DFT results

| crystal | space group | system | method | remark | result |
|---|---|---|---|---|---|
| pristine Al(111) surface | - | reaction MoF6 → MoF5* + F* (dissociative adsorption), surface supercell of 1.10 nm² | RPBE//r2SCAN+rVV10 | not checked against measurements | adsorption energy before reaction (negative if bound) -2.22 eV; reaction energy (from the separated reactants to the product) -2.00 eV; reaction energy (from the separated reactants to the product, at the best site found) -2.48 eV |
| bare Mo(110) surface versus an amorphous Si3N4 surface with 4.3 NH2 per nm² and 4.3 NH per nm² | - | initial uptake of bis(acetylacetonato)dioxomolybdenum after the inhibitor aniline (100 Pa; a layer with a one-molecule gap in each cell wherever it stays), 10 Pa precursor partial pressure | transition-state theory on r2SCAN+rVV10 (no better than guessing on published processes) | this method missed its lab check on sticking probabilities; first steps on ideal surfaces, not a film's selectivity; one patch of a glass that a learned potential made; the slab has a lower form; this approach missed its lab check on selectivity; uptake on Mo(110) may be too high; uptake on Si3N4 may be too low | log10 of the uptake rate on Mo(110) over that on Si3N4 (150 °C) 1.2; log10 of the uptake rate on Mo(110) over that on Si3N4 (250 °C) 2.2; log10 of the uptake rate on Mo(110) over that on Si3N4 (350 °C) 3.0 |
| amorphous phase of In-Ga-Zn-O with 4:2:3 cation stoichiometry | - | H atom (neighbours Ga at 1.57 Å (which has 3 O), Zn at 2.13 Å (3 O); nearest O at 2.52 and 2.53 Å) at an O vacancy holding one H (charge -1; as H on metal; the missing O was bonded to 1 In, 1 Ga and 1 Zn; nearest metals Zn at 1.8 Å, In at 1.8 Å, In at 2.8 Å, In at 2.9 Å and Ga at 3.1 Å) | HSE06 on r2SCAN geometries | such values missed their lab check, which had only other elements; a learned potential made the glass; metals trap two of the electrons, and in HSE06 such forms are almost never as stable as charge +1 | quadrupole coupling C_Q of ²H 0.073 MHz; field-gradient asymmetry η 0.12 |
| Zr→Al substitution (Zr in place of Al) at the Σ3 (111)[1-10] symmetric tilt GB in CsCl-structure NiAl | - | Γ = 1/0.57 atoms/nm² | DFT (PBEsol) | not checked against measurements | segregation energy from a substitutional site in bulk NiAl (negative if bound) (most stable site) -0.93 eV |
| Ru(0001) with 1.0 Cl/nm² on the terrace | - | etch step *RuO3 + *Cl → RuO3Cl(g) (the Ru is an adatom, and takes Cl from the terrace), cell area 1.01 nm² | rev-vdW-DF2//r2SCAN+rVV10 | not checked against measurements; a higher saddle may lie on the way; a lower path may exist; a structure isn't fully relaxed; its electronic state is in doubt | reverse barrier (from the adsorbed products) 0.44 eV |
| Ru2Al3 | I4/mmm | vacancy on the Ru sublattice (V_Ru) | RPBE + transition-state theory with r2SCAN vibrations | the same calculation in r2SCAN missed its lab check on diffusion in compounds; uses lower magnetic states in which it wasn't relaxed | log10 of the defect's own diffusion coefficient in cm²/s at 300 °C (in the basal plane) -22.6 |
| amorphous phase of In-Ga-Zn-O with 1:1:2 cation stoichiometry | - | O atom (bonded to 1 In, 1 Ga and 2 Zn; 3.24 Å from the defect) at interstitial H (charge +1; as a hydroxyl; nearest metals Zn at 2.5 Å, Zn at 2.6 Å, In at 2.7 Å, In at 2.8 Å and Ga at 2.9 Å) | HSE06 on r2SCAN geometries | such values missed their lab check; a learned potential made the glass; includes a lasting rearrangement of the glass | quadrupole coupling C_Q of ¹⁷O 2.69 MHz |
| gas-phase reaction Sc(MeCp)3 → Sc(cyclo[C(CH2)CHCHCHCH])(MeCp) + cyclo[C(CH3)CHCH2CHCH] | - | - | rev-vdW-DF2//PBE0-D3(BJ) | the same calculation in ωB97M-V missed its lab check on main-group barriers; the saddle lies below the separated products; a bond opens before this saddle, over an unknown barrier | activation enthalpy at 298 K (one step) 138.0 kJ/mol |
| HF-induced splitting of Si(OSiH3)F2-OSiH3 (SiO2 model cluster) at its Si–O bond with H3O⁺ as co-reactant under aqueous conditions | - | associative route in 1 M pre-associated etchant with 3 extra explicit solvent waters | DLPNO-CCSD(T)/CBS//B3LYP-D4 plus ωB97M-V/SMD solvation | this method missed its lab check | Gibbs energy barrier at 25 °C (largest rise from the reactants or any minimum reached first) 59.3 kJ/mol; log10 of the Eyring rate per bond in s⁻¹ (25 °C, 1 mol/L of preassociated etchant) 2.4 |
| chlorine transfer from adsorbed TaCl5 to the N-terminated ε-TaN(10-11) surface to form adsorbed TaCl4 | - | - | harmonic transition-state theory on r2SCAN+rVV10//rev-vdW-DF2 | the same calculation in rev-vdW-DF2 missed its lab check on barriers; it probably has a faster way to split | log10 of the forward rate constant in s⁻¹ (200 °C) 11.4; log10 of the forward rate constant in s⁻¹ (300 °C) 11.4; log10 of the forward rate constant in s⁻¹ (400 °C) 11.5; log10 of the backward rate constant in s⁻¹ (300 °C, per site at unit coverages) -5.5; log10 of the reaction probability per collision from the gas (300 °C) 0.0 |
| the reaction SiHCl2* → SiCl2* + H* on Ni-terminated δ-Ni2Si(100) (axes b < a < c) | - | - | r2SCAN+rVV10//rev-vdW-DF2 | the same calculation in rev-vdW-DF2 missed its lab check | activation barrier from the adsorbed reactant 0.30 eV |
| amorphous phase of In-Ga-Zn-O with 2:1:1 cation stoichiometry | - | In atom (with a share of the trapped electrons; neighbours O at 2.03, 2.10 and 2.16 Å; nearest metal Zn at 2.67 Å; 1.83 Å from the defect) at an O vacancy (charge 0; the missing O was bonded to 3 In and 1 Zn; nearest metals Zn at 1.7 Å, In at 1.8 Å, In at 2.2 Å, In at 2.6 Å and Zn at 3.5 Å) | r2SCAN meta-GGA | not checked against measurements; a learned potential made the glass; with the core hole its sign may differ | initial-state In 1s binding-energy shift (relative to its element's mean in the defect-free film) 0.17 eV; initial-state In 1s binding-energy shift (relative to the same atom without the defect) 0.20 eV |
| the gas-phase ion-pair formation e⁻ + GaH2(OH) → GaH2⁺ + OH⁻ + e⁻ | - | - | B2GP-PLYP-D3(BJ)//ωB97X-D3(BJ) | not checked against measurements | thermochemical threshold energy at 0 K 9.84 eV |
| vitreous Al2O3 | - | reaction Al-O + HF → Al-F + H-O of one molecule with one Al-O bond, local geometry of one bond selected for a low transition state: length 1.85 Å, Al–O–Al angles involving it 92° and 145°, 5 O nearest neighbours at the attacked Al, 3 Al at the leaving O | rev-vdW-DF2 on r2SCAN+rVV10 geometries | the same calculation in r2SCAN+rVV10 missed its lab check on reaction energies; a learned potential made the glass; the search is unsure in glasses with a metal; the attacked bond doesn't fully break | reaction energy (from the free gas and the empty glass, negative if favourable) -0.38 eV |
| (100)-oriented Si0.5Ge0.5 with every surface dimer passivated as Si–OH and Ge–H, on alternate sides of the dimer row | - | etch step (*Ge)(*GeH)(*Si)Si(OH) + HF(g) + H2O(g) → (*Ge)(*GeH)(*Si)SiF + H2O(g) + H2O(g) (HF replacing OH, with H2O as the proton's relay), 1.22 nm² surface cell, reaction at Si breaking its 1.66 Å bond, initial-state bond distances 1.66 Å (O), 2.36 Å (Si), 2.40 Å (Ge) and 2.47 Å (Ge) | rev-vdW-DF2//r2SCAN+rVV10 | not checked against measurements; one random arrangement of the alloy | co-adsorption energy of both molecules before reaction (negative if bound) -1.25 eV; reaction energy (from the separated reactants to the separated products) -0.38 eV; reaction energy (from the separated reactants to the adsorbed products, before desorption) -1.12 eV; desorption energy of both gaseous products 0.73 eV |
| gas-phase reaction Hf(NHMe)(NMe2)3 → Hf(NMe2)3 + NHMe | - | - | a collision-limit estimate on ωB97M(2)//PBE0-D3(BJ) | not checked against measurements | log10 of an upper bound on the high-pressure rate constant in s⁻¹ (200 °C) -27.3; log10 of an upper bound on the high-pressure rate constant in s⁻¹ (300 °C) -19.3; log10 of an upper bound on the high-pressure rate constant in s⁻¹ (400 °C) -13.6 |
| gas-phase dissociative electron attachment e⁻ + triaz → CH3CHNNNCH(CH3)2 + CH3⁻ | - | parent molecule: the neutral radical of the 1,3-diisopropyltriazenido ligand | B2GP-PLYP-D3(BJ)//ωB97X-D3(BJ) | not checked against measurements | thermochemical threshold energy at 0 K 1.02 eV |
| ruthenium aluminide | Pm-3m | sheared along [11-1] on (112), cell otherwise free to relax | DFT (PBEsol) | the same calculation in r2SCAN missed its lab check; in r2SCAN an instability sets in before the peak | ideal shear strength (first peak of the true stress) 20.7 GPa |
| native oxide of tungsten, modeled as amorphous WO3 with 4.1 OH per nm² | - | reaction O-H* + Ru(EtCp)2 → O-Ru(EtCp)* + EtCpH (Ru(EtCp)2 = bis(ethylcyclopentadienyl)ruthenium) at a full inhibitor layer of acetic acid (bound by AcOH + OH* → C2H3O2* + H2O; 3.4 per nm²), less one molecule per cell,, supercell area 1.46 nm², p_gas = 10 Pa | transition-state theory on r2SCAN+rVV10 | not checked against measurements; from a constrained structure, not a true saddle; its electronic state is in doubt; one patch of a glass that a learned potential made; with estimated vibrations | Arrhenius activation energy of the reaction from the adsorbed state (250 °C) 1.39 eV; log10 of the prefactor of the reaction from the adsorbed state in s⁻¹ (250 °C) 13.2; log10 of the rate constant of the reaction from the adsorbed state in s⁻¹ (250 °C) -0.2 |
| CH3F on N/Ti-terminated TiN(100) | - | - | detailed balance with unit sticking on optB88-vdW//rev-vdW-DF2 | the same calculation in rev-vdW-DF2 missed its lab check on binding energies | log10 of the desorption rate constant in s⁻¹ (200 °C) 10.7; log10 of the desorption rate constant in s⁻¹ (300 °C) 11.3; log10 of the desorption rate constant in s⁻¹ (400 °C) 11.8 |
| amorphous phase of In-Ga-Zn-O with 3:1:2 cation stoichiometry | - | O atom (bonded to 2 In and 2 Zn; 3.04 Å from the defect) at an O vacancy (charge 0; the missing O was bonded to 3 In and 1 Zn; nearest metals Zn at 1.5 Å, In at 2.0 Å, In at 2.4 Å, In at 2.7 Å and In at 3.4 Å) | HSE06 on r2SCAN geometries | such values missed their lab check; a learned potential made the glass; includes a lasting rearrangement of the glass | quadrupole coupling C_Q of ¹⁷O 3.10 MHz |
| gaseous Mn(EtCp)2 | - | name: bis(ethylcyclopentadienyl)manganese | binary-encounter-Bethe (BEB) theory on Hartree-Fock orbitals with an ωB97M-V threshold | not checked against measurements; its ionization threshold is unsure; Hartree-Fock's electronic state may differ from DFT's; a ground state's spin is unsure | total electron-impact ionization cross section at 50 eV 33.4 Å²; total electron-impact ionization cross section at 70 eV 35.5 Å²; total electron-impact ionization cross section at 100 eV 34.8 Å²; total electron-impact ionization cross section at 200 eV 27.9 Å²; total electron-impact ionization cross section at 500 eV 16.5 Å²; total electron-impact ionization cross section at 1000 eV 10.1 Å² |
| an O vacancy holding one H in amorphous In-Ga-Zn oxide (In:Ga:Zn = 5:1:3) | - | mean over sites, Fermi level at the conduction band minimum, against ½O2 and ½H2 | HSE06 (relaxed in HSE06) | a learned potential made the glass; not checked against measurements | formation energy (charge +1) 2.90 eV |
| pristine W(110) | - | tetrakis(tert-butoxo)hafnium adsorbed on a full inhibitor layer of pyridine (bound by pyridine → C5H4N* + ½ H2; 4.7 per nm²), less one molecule per cell,, supercell area of 1.48 nm² | rev-vdW-DF2//r2SCAN+rVV10 | not checked against measurements | molecular adsorption energy (negative if bound) -1.14 eV |
| Ta adatom on a free-standing 1H-WSe2 monolayer with two neighbouring V_Se2 column vacancies, top and bottom Se missing in each | - | transition-state structure for through-plane migration across the sheet | r2SCAN+rVV10 | - | distance from the sheet's mid-plane 0.85 Å; Bader charge of Ta 0.89 e; Hirshfeld moment of Ta 0.23 μB; net spin moment 1 μB; shortest Ta-W distance 2.47 Å; shortest Ta-Se distance 2.68 Å |
| Ta segregated at the Σ9 (221)[1-10] symmetric tilt grain boundary in fcc Cu | - | Γ = 1/0.77 atoms/nm² | r2SCAN meta-GGA | only its sign was checked against measurements | Rice-Wang change in the work of separation per solute atom (negative if embrittling) (solute left where the cleavage finds it) 0.83 eV; change in the work of separation per area (solute left where the cleavage finds it) 0.17 J/m² |
| pristine Mo(110) | - | reaction Mo(NtBu)2(NMe2)2 → Mo(NtBu)(NMe2)2* + NtBu* (Mo(NtBu)2(NMe2)2 = bis(tert-butylimido)bis(dimethylamido)molybdenum) at a full inhibitor layer of aniline (bound by aniline → C6H6N* + ½ H2; 2.6 per nm²), less one molecule per cell,, supercell area of 1.54 nm² | r2SCAN+rVV10 | - | Bader charge of the reacting N atom at the transition state -1.17 e |
| Pca2₁ HfO2 with Gd on 12.5% and Ta on 12.5% of the cation sites | - | fully relaxed (zero stress), one Hf24Gd4Ta4O64 SQS realization, single ferroelectric domain, Voigt axes 1 ∥ long lattice vector and 3 ∥ P counted from fluorite | r2SCAN meta-GGA | not checked against measurements | piezoelectric constant d33 -2.4 pm/V; piezoelectric constant d31 -6.3 pm/V; piezoelectric constant d32 -1.6 pm/V; piezoelectric constant d15 -4.7 pm/V; piezoelectric constant d24 8.1 pm/V; piezoelectric constant d33,f of a clamped film (along c) -4.43 pm/V |
| N on O's site in amorphous InGaZnO4 of low density (4.75 g/cm³) | - | at an O site originally bonded to Ga at 1.82 Å, In at 2.07 Å, In at 2.17 Å, Fermi level at the conduction band minimum, against ½N2 and ½O2 | r2SCAN meta-GGA | a learned potential made the glass; not checked against measurements, and a related check on crystals missed; a single hole may be bound too weakly; one site in one model | formation energy (charge 0) 4.66 eV |
| amorphous In-Zn oxide (In:Zn = 1:2) | - | O atom (bonded to 1 In and 3 Zn; 2.85 Å from the defect) at an O vacancy holding two H (charge 0; as two H on metals; the missing O was bonded to 2 In and 2 Zn; nearest metals Zn at 1.9 Å, In at 2.1 Å, In at 2.2 Å, Zn at 3.0 Å and Zn at 3.3 Å) | HSE06 on r2SCAN geometries | such values missed their lab check; a learned potential made the glass | quadrupole coupling C_Q of ¹⁷O 2.34 MHz |
| In-Zn-O in the amorphous phase (In:Zn at. ratio 2:1) | - | In atom (bonded to 5 O; to 6 O without the defect; 3.89 Å from the defect) at an O vacancy holding one H (charge +1; as H on metal; the missing O was bonded to 4 In; nearest metals In at 2.1 Å, In at 2.2 Å, In at 2.6 Å, In at 3.0 Å and In at 3.5 Å) | r2SCAN meta-GGA | not checked against measurements; a learned potential made the glass; without the cell's charged background, about 0.2 eV higher per unit of positive charge; with the core hole its sign may differ | initial-state In 1s binding-energy shift (relative to its element's mean in the defect-free film) -0.19 eV; initial-state In 1s binding-energy shift (relative to the same atom without the defect) 0.21 eV |
| LiRhAl2 | Fm-3m | - | DFT (PBEsol) | not checked against measurements | electron-phonon coupling constant λ 0.381; transport electron-phonon coupling constant λ_tr 0.397; logarithmic average phonon energy ω_log 19.9 meV |